Relaxed structures from a DFT study of vanadium (V, which isn't a vacancy) on Al's site in GaAlSb2 (P-4m2)

They can include metastable forms and reference structures, such as a clean host or a free molecule. Learned potentials proposed many of the starting structures, and made any amorphous part.

A periodic cell (Al11Ga12Sb24V, charge +2), relaxed in HSE06:
48
Lattice="-4.3383 -8.6766 -6.1288 4.3383 -8.6766 6.1288 -8.6766 4.3383 6.1288" pbc="T T T"
Al -6.522 -6.506 -3.026
V -2.171 -6.49 -3.011
Sb -2.178 -8.66 -1.567
Sb -2.162 -13.013 -1.511
Sb -6.52 -8.686 -1.54
Sb -6.527 -4.316 -1.522
Sb -2.172 -4.324 -1.548
Ga -4.388 -8.667 0.013
Ga -8.706 -4.389 -0.014
Ga -4.378 -4.354 0.012
Sb -4.32 -10.848 1.51
Sb -0.014 -10.829 1.53
Sb -8.661 -6.528 1.521
Sb -4.33 -6.512 1.531
Sb -0.007 -6.508 1.547
Sb -4.362 -2.173 1.517
Sb -0.032 -2.165 1.527
Sb 0.073 -15.179 1.594
Sb -8.779 -2.174 1.577
Al -6.498 -10.838 3.04
Al -10.842 -6.534 3.008
Al -2.178 -10.828 3.072
Al -6.502 -6.51 3.064
Al -2.178 -6.511 3.084
Al -6.522 -2.187 3.088
Al -2.199 -2.185 3.071
Sb -6.505 -13.003 4.576
Sb -6.505 -8.687 4.584
Sb -2.175 -8.684 4.622
Sb 2.164 -8.668 4.627
Sb -6.496 -4.354 4.599
Sb -2.169 -4.345 4.599
Sb -6.499 -0.001 4.586
Ga -0.009 -8.678 6.14
Ga -8.649 -8.628 6.116
Ga -4.361 -8.633 6.116
Ga -8.644 -4.313 6.127
Ga -4.328 -4.332 6.125
Ga -0.004 -4.332 6.122
Ga -8.634 -0.017 6.132
Ga -4.341 -0.022 6.125
Ga -8.65 4.305 6.106
Sb 0.025 -6.501 7.639
Sb -4.302 -6.499 7.655
Sb -4.337 -2.176 7.654
Al -6.488 -6.463 9.138
Al -2.135 -6.509 9.19
Al -6.494 -2.164 9.186

A periodic cell (Al11Ga12Sb24V, charge -2, net moment 4 μB), relaxed in HSE06:
48
Lattice="-4.3383 -8.6766 -6.1288 4.3383 -8.6766 6.1288 -8.6766 4.3383 6.1288" pbc="T T T"
Al -6.512 -6.514 -3.107
Al -2.164 -10.778 -3.017
Sb -2.209 -12.993 -1.573
Sb -6.484 -8.653 -1.51
Sb -2.159 -8.637 -1.482
Sb -6.472 -4.368 -1.536
Sb -2.162 -4.408 -1.537
Ga -0.059 -13.039 -0.024
Ga -8.677 -8.654 -0.001
Ga -4.297 -8.712 0.032
Ga -0.029 -8.722 0.029
Ga -8.627 -4.309 0.003
Ga -4.283 -4.301 0.003
Ga -0.05 -4.28 0.007
Sb -0.052 -15.162 1.493
Sb 0.014 -10.897 1.539
Sb -8.674 -6.492 1.542
Sb -4.337 -6.496 1.521
Sb 0.021 -6.495 1.491
Sb -8.624 -2.153 1.507
Sb 0.031 -2.118 1.538
Sb -4.36 -10.88 1.571
Sb -4.309 -2.144 1.56
Al -2.144 -6.485 3.031
V -10.851 -2.221 2.983
Al -6.525 -10.867 3.101
Al -2.156 -10.874 3.07
Al 2.153 -10.914 3.113
Al -6.493 -6.509 3.079
Al 2.153 -6.5 3.057
Al -6.5 -2.148 3.051
Al -2.134 -2.136 3.079
Sb -2.141 -8.657 4.547
Sb -6.512 -13.033 4.631
Sb -6.516 -8.682 4.614
Sb 2.159 -8.687 4.561
Sb -6.529 -4.325 4.6
Sb -2.183 -4.328 4.595
Sb -6.531 0.008 4.616
Ga -4.294 -8.708 6.104
Ga 0.004 -8.679 6.122
Ga 4.297 -8.635 6.128
Ga -4.362 -4.353 6.135
Ga -0.013 -4.342 6.133
Sb -4.371 -6.533 7.653
Sb -0.042 -6.514 7.655
Sb -4.34 -2.165 7.652
Al -2.205 -6.508 9.198

A periodic cell (Al11Ga12Sb24V, charge -4), relaxed in HSE06:
48
Lattice="-4.3383 -8.6766 -6.1288 4.3383 -8.6766 6.1288 -8.6766 4.3383 6.1288" pbc="T T T"
V -2.323 -6.534 -3.211
Al -2.157 -10.743 -2.994
Al -6.484 -6.531 -3.032
Sb -2.186 -12.985 -1.56
Sb -2.094 -8.499 -1.612
Sb -2.134 -4.543 -1.646
Sb -6.437 -8.674 -1.454
Sb -6.447 -4.368 -1.498
Ga -4.327 -13.029 0.039
Ga -0.015 -13.021 -0.016
Ga -4.164 -8.699 0.034
Ga -0.049 -8.718 0.035
Ga -8.656 -8.65 0.019
Ga -4.192 -4.311 -0.002
Ga -0.092 -4.247 0.006
Ga -8.6 -4.28 0.062
Sb -0.116 -15.191 1.432
Sb 0.005 -10.917 1.544
Sb -4.318 -6.485 1.529
Sb 0.06 -6.472 1.462
Sb -4.35 -10.887 1.573
Sb -8.664 -6.491 1.565
Sb -4.331 -2.141 1.566
Sb 0.034 -2.08 1.554
Sb -8.749 -2.183 1.651
Al -2.103 -6.485 3.022
Al 2.147 -10.956 3.12
Al -6.507 -10.865 3.111
Al -2.155 -10.899 3.087
Al -6.467 -6.495 3.092
Al 2.157 -6.507 3.08
Al -6.522 -2.146 3.081
Al -2.145 -2.111 3.088
Sb -6.465 -13.028 4.629
Sb -6.477 -8.672 4.619
Sb -2.112 -8.665 4.552
Sb 2.191 -8.717 4.555
Sb -6.513 -4.327 4.63
Sb -2.146 -4.324 4.597
Sb -6.528 0 4.647
Ga -8.664 -12.996 6.11
Ga 0.043 -8.678 6.143
Ga -4.329 -4.361 6.143
Ga -4.253 -8.773 6.157
Sb -4.361 -6.542 7.657
Sb -0.007 -6.521 7.691
Sb -4.329 -2.173 7.666
Al -2.193 -6.518 9.217

A periodic cell (Al11Ga12Sb24V, charge -4, net moment 2 μB), relaxed in HSE06:
48
Lattice="-4.3383 -8.6766 -6.1288 4.3383 -8.6766 6.1288 -8.6766 4.3383 6.1288" pbc="T T T"
Al -6.52 -6.527 -3.096
Al -2.158 -10.762 -3.008
Sb -2.193 -12.999 -1.598
Sb -6.442 -8.658 -1.5
Sb -2.115 -8.602 -1.511
Sb -6.423 -4.377 -1.545
Sb -2.129 -4.411 -1.504
Ga -4.31 -13.029 0.038
Ga -0.033 -13.042 -0.028
Ga -8.633 -8.652 0.031
Ga 0.003 -8.728 0.042
Ga -8.572 -4.306 0.023
Ga -4.243 -4.29 0.049
Ga -0.009 -4.265 0.046
Ga -4.229 -8.708 0.054
Sb -0.108 -15.191 1.451
Sb 0.004 -10.91 1.537
Sb -4.325 -6.497 1.532
Sb 0.01 -6.498 1.489
Sb -8.646 -2.181 1.548
Sb -4.361 -10.879 1.573
Sb -8.675 -6.484 1.556
Sb -4.322 -2.13 1.586
Sb 0.031 -2.1 1.556
Al -2.133 -6.487 3.05
V -10.914 -2.165 2.961
Al -6.512 -10.866 3.111
Al -2.153 -10.882 3.076
Al 2.147 -10.94 3.107
Al -6.482 -6.508 3.085
Al -6.5 -2.147 3.073
Al -2.131 -2.13 3.09
Sb 2.16 -8.705 4.523
Sb -6.478 -13.036 4.636
Sb -6.48 -8.681 4.617
Sb -2.12 -8.668 4.552
Sb -6.493 -4.329 4.607
Sb -2.143 -4.326 4.595
Sb -6.499 0.011 4.633
Ga -4.252 -8.731 6.148
Ga 0.038 -8.678 6.149
Ga 4.31 -8.657 6.102
Ga -4.315 -4.357 6.163
Sb -4.38 -6.543 7.664
Sb -0.063 -6.523 7.679
Sb -4.333 -2.166 7.666
Al -2.215 -6.512 9.214
Al -6.521 -2.17 9.172

A periodic cell (Al11Ga12Sb24V, charge -3, net moment 5 μB), relaxed in HSE06:
48
Lattice="-4.3383 -8.6766 -6.1288 4.3383 -8.6766 6.1288 -8.6766 4.3383 6.1288" pbc="T T T"
Al -6.467 -6.524 -3.129
Al -2.175 -10.766 -3.007
Sb -2.214 -13 -1.585
Sb -6.447 -4.377 -1.566
Sb -6.484 -8.651 -1.511
Sb -2.169 -8.62 -1.504
Sb -2.152 -4.374 -1.502
Ga -0.058 -13.08 -0.019
Ga -4.292 -8.72 0.032
Ga -0.041 -8.728 0.019
Ga -8.679 -8.645 0.003
Ga -8.606 -4.312 -0.006
Ga -4.283 -4.292 0.016
Ga -0.031 -4.253 0.03
Sb 0.019 -15.202 1.503
Sb 0.013 -10.913 1.519
Sb -4.338 -6.502 1.519
Sb 0.018 -6.491 1.472
Sb -8.653 -2.176 1.518
Sb -4.361 -10.89 1.573
Sb -8.688 -6.486 1.555
Sb -4.325 -2.131 1.577
Sb 0.024 -2.091 1.558
Al -2.135 -6.491 3.018
Al 2.145 -6.499 3.041
V -10.83 -2.156 3.031
Al -6.522 -2.143 3.05
Al -6.522 -10.868 3.107
Al -2.141 -10.878 3.053
Al 2.132 -10.915 3.108
Al -6.497 -6.515 3.076
Al -2.141 -2.132 3.083
Sb -2.142 -8.664 4.529
Sb 2.119 -8.686 4.531
Sb -6.512 -13.035 4.638
Sb -6.511 -8.681 4.62
Sb -6.535 -4.325 4.59
Sb -2.178 -4.335 4.588
Sb -6.534 0.014 4.607
Ga -4.288 -8.718 6.125
Ga -0.007 -8.676 6.123
Ga 4.269 -8.635 6.106
Ga -4.362 -4.358 6.134
Ga -0.007 -4.359 6.139
Sb -4.382 -6.534 7.667
Sb -0.035 -6.523 7.674
Sb -4.34 -2.165 7.655
Al -2.204 -6.5 9.2

A periodic cell (Al11Ga12Sb24V, charge +2, net moment 2 μB), relaxed in HSE06:
48
Lattice="-4.3383 -8.6766 -6.1288 4.3383 -8.6766 6.1288 -8.6766 4.3383 6.1288" pbc="T T T"
Al -6.527 -6.504 -3.075
V -2.172 -6.494 -3.051
Sb -2.169 -13.021 -1.512
Sb -6.512 -8.678 -1.512
Sb -2.171 -8.712 -1.512
Sb -6.512 -4.341 -1.511
Sb -2.169 -4.291 -1.504
Ga -4.342 -8.686 -0.008
Ga -8.677 -4.344 -0.015
Ga -4.34 -4.331 -0.009
Sb -0.027 -15.184 1.536
Sb -4.345 -10.849 1.549
Sb 0 -10.84 1.55
Sb -8.68 -6.519 1.534
Sb -4.341 -6.508 1.534
Sb 0.008 -6.507 1.532
Sb -8.657 -2.17 1.518
Sb -4.335 -2.171 1.54
Sb 0.008 -2.168 1.54
Al -6.51 -6.509 3.045
Al -2.162 -6.505 3.037
Al -6.501 -2.171 3.046
Al -2.161 -2.162 3.045
Al -6.514 -10.846 3.056
Al -2.171 -10.847 3.055
Al -10.841 -6.523 3.059
Sb -6.513 -13.019 4.615
Sb -6.511 -8.672 4.615
Sb -2.161 -8.67 4.611
Sb 2.168 -8.664 4.619
Sb -6.507 -4.339 4.611
Sb -2.164 -4.336 4.61
Sb -6.51 -0.007 4.608
Ga -8.679 -8.67 6.117
Ga -4.328 -8.674 6.108
Ga 0.004 -8.675 6.12
Ga -8.677 -4.347 6.113
Ga -4.333 -4.338 6.106
Ga 0.003 -4.339 6.116
Ga -8.671 0.013 6.116
Ga -4.342 -0.002 6.109
Sb -4.342 -6.504 7.662
Sb -0.016 -6.511 7.668
Sb -4.342 -2.173 7.668
Al -6.504 -6.481 9.189
Al -2.179 -6.505 9.182
Al -6.507 -2.166 9.187
Ga -4.34 -4.334 12.243

A periodic cell (Al11Ga12Sb24V, charge -4, net moment 4 μB), relaxed in HSE06:
48
Lattice="-4.3383 -8.6766 -6.1288 4.3383 -8.6766 6.1288 -8.6766 4.3383 6.1288" pbc="T T T"
Al -6.478 -6.524 -3.132
V -2.204 -6.489 -3.085
Al -2.18 -10.767 -3.018
Sb -2.238 -13.004 -1.605
Sb -6.449 -4.375 -1.571
Sb -6.456 -8.649 -1.52
Sb -2.135 -8.623 -1.526
Sb -2.153 -4.36 -1.516
Ga -0.066 -13.081 -0.047
Ga -4.246 -8.719 0.039
Ga -0.016 -8.733 0.025
Ga -8.65 -8.649 0.007
Ga -8.595 -4.302 0.015
Ga -4.283 -4.292 0.012
Ga -0.025 -4.244 0.021
Sb -0.006 -15.194 1.491
Sb -0.004 -10.926 1.515
Sb -4.344 -6.492 1.523
Sb 0.012 -6.484 1.464
Sb -4.369 -10.901 1.579
Sb -8.69 -6.485 1.562
Sb -8.695 -2.185 1.566
Sb -4.341 -2.138 1.579
Sb 0.01 -2.087 1.562
Al -2.146 -10.881 3.047
Al -2.132 -6.491 3.01
Al 2.141 -6.504 3.025
Al -6.521 -10.873 3.113
Al 2.116 -10.903 3.099
Al -6.496 -6.515 3.079
Al -6.529 -2.152 3.054
Al -2.152 -2.131 3.082
Sb -2.118 -8.667 4.511
Sb 2.123 -8.679 4.515
Sb -6.506 -13.035 4.645
Sb -6.497 -8.682 4.62
Sb -6.519 -4.328 4.594
Sb -2.183 -4.337 4.579
Sb -6.519 0.013 4.603
Ga -4.251 -8.734 6.143
Ga 0.017 -8.667 6.133
Ga 4.274 -8.634 6.103
Ga -4.353 -4.365 6.15
Ga -0.017 -4.36 6.141
Sb -4.393 -6.535 7.681
Sb -0.055 -6.509 7.686
Sb -4.339 -2.175 7.665
Al -2.215 -6.491 9.208

A periodic cell (Al11Ga12Sb24V, net moment 2 μB), relaxed in DD-RSH-CAM:
48
Lattice="-4.3383 -8.6766 -6.1288 4.3383 -8.6766 6.1288 -8.6766 4.3383 6.1288" pbc="T T T"
Al -6.513 -6.508 -3.078
V -2.163 -6.498 -3.019
Sb -2.172 -13.02 -1.541
Sb -6.509 -8.668 -1.538
Sb -2.175 -8.723 -1.505
Sb -6.511 -4.343 -1.545
Sb -2.172 -4.284 -1.496
Ga -0.005 -13.016 -0.006
Ga -4.353 -8.69 0.019
Ga 0.004 -8.69 0.008
Ga -8.674 -4.342 -0.009
Ga -4.355 -4.322 0.015
Ga 0.009 -4.319 0.012
Sb -0.008 -15.188 1.526
Sb -4.345 -10.858 1.544
Sb 0 -10.856 1.536
Sb -8.669 -6.509 1.524
Sb -4.338 -6.505 1.529
Sb 0.003 -6.506 1.524
Sb -8.664 -2.168 1.517
Sb -4.332 -2.16 1.545
Sb 0.003 -2.153 1.54
Al -6.516 -10.847 3.07
Al -2.169 -10.843 3.069
Al -10.838 -6.518 3.054
Al -6.506 -6.505 3.065
Al -2.165 -6.498 3.057
Al -6.508 -2.169 3.06
Al -2.163 -2.163 3.074
Sb -6.512 -13.017 4.592
Sb -6.51 -8.675 4.59
Sb -2.161 -8.666 4.581
Sb 2.162 -8.672 4.589
Sb -6.509 -4.336 4.59
Sb -2.169 -4.337 4.59
Sb -6.512 -0.002 4.589
Ga -4.329 -8.676 6.114
Ga -0.003 -8.678 6.132
Ga 4.33 -8.678 6.12
Ga -4.34 -4.338 6.127
Ga -0.001 -4.339 6.128
Ga -4.342 -0.002 6.124
Sb -4.333 -6.513 7.651
Sb -0.01 -6.507 7.657
Sb -4.341 -2.169 7.656
Al -6.502 -6.495 9.181
Al -2.172 -6.508 9.195
Al -6.511 -2.169 9.186

A periodic cell (Al11Ga12Sb24V, charge -1, net moment 3 μB), relaxed in DD-RSH-CAM:
48
Lattice="-4.3383 -8.6766 -6.1288 4.3383 -8.6766 6.1288 -8.6766 4.3383 6.1288" pbc="T T T"
Al -6.611 -6.515 -3.068
Al -2.15 -10.816 -3.03
Sb -2.189 -13.012 -1.559
Sb -6.501 -8.671 -1.52
Sb -2.156 -8.655 -1.532
Sb -6.496 -4.351 -1.545
Sb -2.155 -4.356 -1.528
Ga -0.045 -13.023 -0.003
Ga -8.674 -8.671 0.012
Ga -4.304 -8.691 0
Ga -0.022 -8.698 0.004
Ga -8.637 -4.325 0.014
Ga -4.306 -4.321 -0.008
Ga -0.021 -4.306 0.007
Sb -0.188 -15.188 1.493
Sb -4.356 -10.853 1.546
Sb -0.001 -10.86 1.537
Sb -8.661 -6.506 1.548
Sb -4.34 -6.504 1.525
Sb 0.011 -6.503 1.514
Sb -8.512 -2.168 1.53
Sb -4.269 -2.163 1.537
Sb 0.044 -2.144 1.538
V -10.87 -2.164 2.903
Al -2.157 -6.495 3.042
Al -6.515 -10.85 3.09
Al -2.173 -10.853 3.064
Al 2.145 -10.873 3.1
Al -6.491 -6.514 3.085
Al 2.16 -6.506 3.059
Al -6.406 -2.164 3.079
Al -2.117 -2.154 3.072
Sb -6.507 -13.012 4.628
Sb -6.511 -8.683 4.623
Sb -2.159 -8.662 4.565
Sb 2.147 -8.677 4.569
Sb -6.505 -4.337 4.605
Sb -2.175 -4.336 4.588
Sb -6.509 0.002 4.61
Ga -4.302 -8.695 6.134
Ga -0.006 -8.677 6.128
Ga 4.296 -8.667 6.121
Ga -4.34 -4.35 6.141
Ga -0.008 -4.335 6.129
Sb -4.37 -6.52 7.672
Sb -0.083 -6.506 7.655
Sb -4.337 -2.171 7.666
Al -2.217 -6.501 9.22

A periodic cell (Al11Ga12Sb24V, charge +2), relaxed in DD-RSH-CAM:
48
Lattice="-4.3383 -8.6766 -6.1288 4.3383 -8.6766 6.1288 -8.6766 4.3383 6.1288" pbc="T T T"
Al -6.536 -6.49 -3.045
V -2.165 -6.485 -2.99
Sb -6.507 -8.678 -1.552
Sb -2.173 -8.744 -1.567
Sb -2.169 -13.044 -1.513
Sb -6.531 -4.315 -1.513
Sb -2.19 -4.244 -1.528
Ga -4.356 -8.67 -0.011
Ga -8.702 -4.359 0.002
Ga -4.367 -4.345 0.009
Sb -4.329 -10.848 1.521
Sb -0.019 -10.845 1.543
Sb -8.658 -6.527 1.53
Sb -4.333 -6.514 1.538
Sb -0.015 -6.513 1.536
Sb -4.344 -2.161 1.536
Sb -0.011 -2.162 1.527
Sb 0.046 -15.173 1.63
Sb -8.729 -2.173 1.609
Al -6.496 -10.836 3.044
Al -10.837 -6.572 3.001
Al -2.183 -10.832 3.069
Al -6.501 -6.517 3.068
Al -2.177 -6.511 3.073
Al -6.497 -2.191 3.076
Al -2.173 -2.177 3.054
Sb -6.508 -13.001 4.589
Sb -6.502 -8.692 4.601
Sb -2.178 -8.68 4.609
Sb 2.165 -8.649 4.62
Sb -6.498 -4.355 4.601
Sb -2.165 -4.337 4.585
Sb -6.498 0.003 4.583
Ga -8.659 -13.011 6.115
Ga -8.661 -8.653 6.116
Ga -4.349 -8.668 6.135
Ga -0.011 -8.677 6.128
Ga -8.671 -4.333 6.105
Ga -4.323 -4.331 6.115
Ga -0.009 -4.335 6.12
Ga -8.655 -0.018 6.102
Ga -4.328 -0.017 6.108
Sb -4.317 -6.498 7.657
Sb 0.002 -6.504 7.656
Sb -4.33 -2.175 7.661
Al -6.496 -6.44 9.13
Al -2.158 -6.503 9.189
Al -6.503 -2.166 9.16

A periodic cell (Al11Ga12Sb24V, charge -2, net moment 4 μB), relaxed in DD-RSH-CAM with forces of up to 0.19 eV/Å left:
48
Lattice="-4.3383 -8.6766 -6.1288 4.3383 -8.6766 6.1288 -8.6766 4.3383 6.1288" pbc="T T T"
Al -6.492 -6.52 -3.115
Al -2.177 -10.821 -3.027
Sb -2.201 -13.033 -1.575
Sb -6.495 -4.366 -1.571
Sb -6.488 -8.658 -1.528
Sb -2.183 -4.37 -1.55
Sb -2.241 -8.781 -1.397
Ga -0.038 -17.306 0.026
Ga -0.051 -13.047 0.003
Ga -0.021 -8.712 0.029
Ga -8.673 -8.645 0.004
Ga -8.64 -4.319 0.001
Ga -4.322 -4.308 -0.015
Ga -0.034 -4.282 -0.021
Ga -4.369 -8.722 0.111
Sb -8.544 -2.098 1.397
Sb 0.013 -15.174 1.549
Sb -4.353 -6.473 1.539
Sb 0.016 -6.477 1.484
Sb -4.306 -2.159 1.55
Sb 0.02 -2.137 1.54
Sb -4.393 -10.905 1.605
Sb -0.005 -10.881 1.551
Sb -8.692 -6.475 1.556
Al -2.139 -6.465 3.014
Al 2.156 -6.523 3.047
V -10.691 -2.333 3.039
Al -6.489 -2.153 3.036
Al -6.549 -10.872 3.119
Al -2.171 -10.857 3.064
Al 2.141 -10.889 3.103
Al -6.513 -6.501 3.075
Al -2.136 -2.149 3.076
Sb -2.102 -8.635 4.507
Sb -6.525 -13.031 4.642
Sb -6.523 -8.669 4.605
Sb 2.165 -8.689 4.558
Sb -6.545 -4.319 4.576
Sb -2.192 -4.329 4.592
Sb -6.518 0.011 4.581
Ga 0.023 -8.667 6.133
Ga -4.26 -8.615 6.052
Ga -4.376 -4.333 6.132
Ga -0.016 -4.347 6.135
Sb -4.377 -6.496 7.668
Sb -0.033 -6.501 7.677
Sb -4.347 -2.162 7.659
Al -2.201 -6.485 9.195

A periodic cell (Al11Ga12Sb24V, charge -4), relaxed in DD-RSH-CAM:
48
Lattice="-4.3383 -8.6766 -6.1288 4.3383 -8.6766 6.1288 -8.6766 4.3383 6.1288" pbc="T T T"
Al -6.494 -6.502 -3.084
V -2.247 -6.536 -3.109
Al -2.154 -10.783 -3.031
Sb -2.215 -13.002 -1.611
Sb -6.454 -8.658 -1.516
Sb -2.078 -8.645 -1.523
Sb -6.414 -4.363 -1.536
Sb -2.174 -4.431 -1.533
Ga -4.312 -13.023 0.038
Ga -0.08 -13.03 -0.037
Ga -8.67 -8.656 -0.005
Ga -4.218 -8.706 0.04
Ga -0.065 -4.254 0.021
Ga -8.541 -4.296 0.051
Ga -4.251 -4.3 0.07
Sb -0.065 -15.16 1.468
Sb -0.007 -10.923 1.538
Sb -8.662 -6.507 1.546
Sb -4.327 -6.504 1.544
Sb 0.018 -6.447 1.494
Sb 0.024 -2.104 1.543
Sb -4.354 -10.885 1.574
Sb -8.689 -2.169 1.591
Sb -4.341 -2.129 1.576
Al -2.126 -6.466 3.048
Al 2.159 -6.513 3.048
Al -6.516 -10.879 3.1
Al -2.156 -10.891 3.081
Al 2.126 -10.94 3.113
Al -6.485 -6.49 3.095
Al -6.517 -2.169 3.085
Al -2.145 -2.146 3.081
Sb -2.15 -8.663 4.54
Sb 2.189 -8.703 4.53
Sb -6.426 -13.033 4.617
Sb -6.525 -8.68 4.601
Sb -6.443 -4.327 4.621
Sb -2.127 -4.323 4.593
Sb -6.545 0.004 4.614
Ga -8.642 -12.962 6.105
Ga -4.304 -8.76 6.129
Ga 0.035 -8.662 6.132
Ga -8.624 -4.37 6.191
Ga -4.266 -4.377 6.198
Sb -4.38 -6.587 7.681
Sb -0.032 -6.495 7.684
Sb -4.332 -2.155 7.658
Al -2.201 -6.5 9.211

A periodic cell (Al11Ga12Sb24V, charge -4, net moment 4 μB), relaxed in DD-RSH-CAM:
48
Lattice="-4.3383 -8.6766 -6.1288 4.3383 -8.6766 6.1288 -8.6766 4.3383 6.1288" pbc="T T T"
Al -6.479 -6.518 -3.13
V -2.256 -6.329 -3.1
Al -2.134 -10.776 -2.995
Sb -2.183 -12.999 -1.583
Sb -6.379 -4.377 -1.59
Sb -6.493 -8.652 -1.538
Sb -2.1 -8.598 -1.549
Sb -2.074 -4.299 -1.375
Ga -0.05 -13.073 -0.005
Ga -8.674 -8.66 0.007
Ga -4.268 -8.69 -0.037
Ga -8.516 -4.342 0.016
Ga -4.272 -13.056 0.078
Ga -4.253 -4.265 0.082
Ga 0.04 -4.256 0.165
Sb -0.063 -15.257 1.424
Sb -0.024 -10.934 1.548
Sb -4.373 -10.841 1.544
Sb -4.324 -6.523 1.51
Sb 0.022 -6.537 1.52
Sb -8.672 -2.204 1.543
Sb -8.666 -6.524 1.567
Sb -4.346 -2.084 1.629
Sb 0.05 -2.058 1.599
Al -2.142 -6.489 3.039
Al 2.129 -10.966 3.091
Al -2.185 -10.877 3.061
Al -6.508 -10.848 3.11
Al -6.465 -6.519 3.075
Al -6.537 -2.143 3.081
Al -2.134 -2.149 3.088
Sb 2.117 -8.711 4.472
Sb -6.441 -13.041 4.601
Sb -6.514 -8.678 4.622
Sb -2.192 -8.672 4.555
Sb -6.445 -4.333 4.58
Sb -2.082 -4.335 4.572
Sb -6.545 0.004 4.643
Ga -0.005 -8.688 6.113
Ga -8.634 -4.405 6.141
Ga -4.327 -8.743 6.163
Ga -4.24 -4.345 6.176
Sb -4.392 -6.571 7.674
Sb -0.062 -6.574 7.71
Sb -4.334 -2.123 7.69
Al -2.226 -6.534 9.215
Al -6.509 -2.146 9.177
Ga -4.376 -4.35 12.146

A periodic cell (Al11Ga12Sb24V, charge -3, net moment 5 μB), relaxed in DD-RSH-CAM:
48
Lattice="-4.3383 -8.6766 -6.1288 4.3383 -8.6766 6.1288 -8.6766 4.3383 6.1288" pbc="T T T"
Al -6.49 -6.523 -3.121
Al -2.166 -10.773 -3.007
Sb -2.209 -13.004 -1.595
Sb -6.452 -4.371 -1.57
Sb -6.489 -8.654 -1.522
Sb -2.17 -8.637 -1.493
Sb -2.156 -4.357 -1.487
Ga -0.053 -13.062 -0.024
Ga -8.676 -8.651 0.006
Ga -4.303 -8.724 0.035
Ga -0.032 -8.732 0.025
Ga -8.608 -4.333 -0.012
Ga -4.292 -4.287 0.029
Ga -0.021 -4.257 0.038
Sb -0.026 -15.196 1.492
Sb 0.011 -10.908 1.538
Sb -4.338 -6.507 1.525
Sb 0.009 -6.5 1.484
Sb -8.613 -2.18 1.492
Sb -4.366 -10.887 1.58
Sb -8.686 -6.494 1.563
Sb -4.325 -2.13 1.589
Sb 0.024 -2.095 1.57
Al -2.139 -6.49 3.022
Al 2.147 -6.497 3.031
V -10.829 -2.156 3.002
Al -6.526 -10.863 3.104
Al -2.149 -10.872 3.054
Al 2.142 -10.91 3.109
Al -6.494 -6.512 3.072
Al -6.51 -2.143 3.058
Al -2.141 -2.136 3.085
Sb -2.144 -8.663 4.529
Sb 2.128 -8.679 4.52
Sb -6.513 -13.034 4.622
Sb -6.508 -8.678 4.606
Sb -6.534 -4.328 4.582
Sb -2.175 -4.336 4.58
Sb -6.53 0.014 4.603
Ga -4.286 -8.702 6.12
Ga -0.001 -8.677 6.126
Ga 4.272 -8.646 6.103
Ga -0.002 -4.361 6.142
Ga -4.358 -4.35 6.132
Sb -4.379 -6.526 7.67
Sb -0.046 -6.526 7.683
Sb -4.342 -2.164 7.666
Al -2.206 -6.505 9.199

A periodic cell (Al11Ga12Sb24V, charge -3, net moment 3 μB), relaxed in DD-RSH-CAM:
48
Lattice="-4.3383 -8.6766 -6.1288 4.3383 -8.6766 6.1288 -8.6766 4.3383 6.1288" pbc="T T T"
Al -6.521 -6.524 -3.118
Al -2.179 -10.802 -3.044
Sb -2.202 -13.005 -1.593
Sb -6.453 -4.362 -1.596
Sb -6.495 -8.659 -1.537
Sb -2.207 -8.7 -1.489
Sb -2.181 -4.305 -1.491
Ga -0.043 -13.059 -0.006
Ga -4.328 -13.038 0.023
Ga -8.666 -8.658 0.02
Ga -0.023 -8.712 0.017
Ga -8.603 -4.351 -0.022
Ga -4.315 -4.299 0.046
Ga 0 -4.285 0.025
Ga -4.335 -8.709 0.056
Sb -0.041 -15.199 1.537
Sb -0.021 -10.884 1.535
Sb 0.011 -6.499 1.512
Sb -8.556 -2.172 1.454
Sb -4.375 -10.875 1.575
Sb -8.691 -6.494 1.566
Sb -4.353 -6.507 1.559
Sb -4.325 -2.13 1.582
Sb -0.001 -2.115 1.55
Al -2.165 -10.859 3.047
Al -2.14 -6.487 3.028
V -10.749 -2.167 3.028
Al -6.525 -10.85 3.097
Al 2.13 -10.885 3.081
Al -6.507 -6.523 3.079
Al -6.486 -2.148 3.062
Al -2.144 -2.148 3.082
Sb -2.132 -8.661 4.514
Sb 2.129 -8.677 4.525
Sb -6.515 -13.025 4.608
Sb -6.506 -8.682 4.613
Sb -6.529 -4.333 4.571
Sb -2.166 -4.336 4.579
Sb -6.509 0.016 4.588
Ga -4.268 -8.675 6.113
Ga 0.001 -8.673 6.129
Ga 4.283 -8.641 6.111
Ga -4.35 -4.353 6.136
Sb -4.387 -6.524 7.681
Sb -0.062 -6.53 7.691
Sb -4.341 -2.173 7.67
Al -2.212 -6.502 9.196
Al -6.511 -2.157 9.165

A periodic cell (Al11Ga12Sb24V, charge +2, net moment 2 μB), relaxed in DD-RSH-CAM with forces of up to 0.11 eV/Å left:
48
Lattice="-4.3383 -8.6766 -6.1288 4.3383 -8.6766 6.1288 -8.6766 4.3383 6.1288" pbc="T T T"
Al -6.536 -6.504 -3.075
V -2.171 -6.494 -3.05
Sb -2.17 -13.026 -1.518
Sb -6.512 -8.678 -1.519
Sb -2.171 -8.731 -1.51
Sb -6.51 -4.342 -1.519
Sb -2.169 -4.271 -1.502
Ga -4.344 -8.689 -0.006
Ga -8.674 -4.346 -0.018
Ga -4.342 -4.329 -0.006
Sb -0.045 -15.183 1.535
Sb -8.679 -6.52 1.539
Sb -4.341 -6.509 1.541
Sb 0.007 -6.507 1.538
Sb -8.639 -2.171 1.515
Sb -4.331 -2.169 1.548
Sb 0.009 -2.166 1.547
Sb -4.346 -10.852 1.557
Sb 0 -10.841 1.558
Al -6.51 -6.509 3.046
Al -2.162 -6.504 3.038
Al -6.494 -2.171 3.048
Al -2.159 -2.161 3.048
Al -6.516 -10.846 3.057
Al -2.171 -10.847 3.056
Al -10.84 -6.531 3.058
Sb -6.512 -13.019 4.608
Sb -6.51 -8.671 4.609
Sb -2.159 -8.669 4.602
Sb 2.166 -8.66 4.613
Sb -6.507 -4.339 4.605
Sb -2.164 -4.336 4.602
Sb -6.509 -0.007 4.601
Ga -8.68 -8.669 6.115
Ga -4.325 -8.672 6.105
Ga 0.003 -8.675 6.119
Ga -8.675 -4.349 6.116
Ga -4.332 -4.338 6.105
Ga 0.002 -4.339 6.115
Ga -8.668 0.015 6.119
Ga -4.342 -0.003 6.109
Sb -4.343 -6.503 7.667
Sb -0.021 -6.511 7.673
Sb -4.342 -2.173 7.673
Al -6.503 -6.473 9.188
Al -2.181 -6.505 9.183
Al -6.507 -2.166 9.184
Ga -4.342 -4.334 12.241
